DFT (r2SCAN) run on AlIn3NSb3 [No. 160] finished: volume = 27.5 Å³ per atom